## In2CS (P-4m2)
HSE results
remark: doubtful: it includes the strain energy of another functional's geometry
enthalpy of formation: 0.13 eV/atom

## ZrScGa4 (P6/mmm)
RPA@r²SCAN results
enthalpy of formation: -0.54 eV/atom

## Ir4Zn3Si (I4/mmm)
vdW-DF-cx results
enthalpy of formation: -0.44 eV/atom

## Zr6CAs (R-3)
SevenNet-0 (machine-learned potential) results
enthalpy of formation: -0.41 eV/atom

## NbMn2S6 (C2/m)
DFT-LDA results
remark: doubtful: it includes the strain energy of another functional's geometry
enthalpy of formation: -0.75 eV/atom

## Ba2TiSnS6 (P4mm)
r²SCAN results
enthalpy of formation: -1.52 eV/atom

## ordered RbK0.5Na0.5CuSb (Pm)
HSE results
enthalpy of formation: -0.36 eV/atom

## ordered Cd0.25Hg0.75Ge0.5Si0.5P2 (C2)
optB86b-vdW results
remark: doubtful: it includes the strain energy of another functional's geometry
enthalpy of formation: 0.04 eV/atom

## AgScSe2 (P42/m)
LAK results
enthalpy of formation: -1.07 eV/atom

## Mn2Ag5Ga (P2/m)
HSE results
enthalpy of formation: -0.03 eV/atom

## ordered MgSe0.25S0.25Te0.5 (Aem2)
HSE results
enthalpy of formation: -1.24 eV/atom

## ordered HgS0.75Te0.25 (Pm)
r²SCAN results
enthalpy of formation: -0.19 eV/atom